Simulation summary

[CHGNet 0.3.0 (machine-learned potential)] VMoN2 (#164), ε_biax = +3% in the (0001) plane: energy relative to the unstrained cell = 13.64 meV/atom, mean in-plane stress, positive in tension = 8.158 GPa
[GGA-PBEsol] wurtzite CdS (P63mc), -2% uniaxial strain along [11-20]: energy relative to the unstrained cell = 1.702 meV/atom, uniaxial stress, positive in tension = -1.005 GPa
[GGA-PBEsol] ordered Cd0.5Zn0.5Se0.5Te0.5 (#156), ε_[11-20] = +1.6%, uniaxial: energy relative to the unstrained cell = 1.122 meV/atom, uniaxial stress, positive in tension = 0.825 GPa
[PBE+D3(BJ)] ordered Zr0.5Ti0.5Cl4 (#3), ε_biax = +0.5% in the (001) plane: energy relative to the unstrained cell = -0.011 meV/atom, mean in-plane stress, positive in tension = 0.183 GPa
[GGA-PBE] WSSe, sheet, +0.75% biaxial strain in its plane: energy relative to the unstrained cell = 1.600 meV/atom, mean in-plane stress, positive in tension = 1.166 N/m
[AM05] cubic SrTiO3 (#221), ε_[001] = -0.5%, uniaxial: energy relative to the unstrained cell = 0.276 meV/atom, uniaxial stress, positive in tension = -1.515 GPa
[CHGNet 0.3.0+D3(BJ) (machine-learned potential)] berlinite (AlPO4), ε_biax = +1.6% in the (0001) plane: energy relative to the unstrained cell = 0.910 meV/atom, mean in-plane stress, positive in tension = 0.725 GPa
[PET-OMat-S (machine-learned potential)] Ca4GeN4 (#14), ε_biax = +3% in the (010) plane: energy relative to the unstrained cell = 14.81 meV/atom, mean in-plane stress, positive in tension = 4.728 GPa